Computed values

We ran LAK on Si8GeCSn6 (space group Cm) (remark: doubtful: it includes the strain energy of another functional's geometry) and found that its formation energy referenced to the Pm phases of Si$_{4}$GeSn$_{3}$ and Si$_{4}$CSn$_{3}$ is 91.85 meV/atom.